{"formula": "1L-Ga₂Te₃ (α-In₂Se₃ type)", "case": "in a form that is polar, but stacked as AbBaC, on its own relaxed lattice", "xc": "DFT (PBEsol)", "remark": "not checked against measurements; the gap closes away from the polar form, so it's sensitive to the k-mesh; the polar form is unstable", "energy relative to the polar form [meV per 5-atom cell]": 17.87}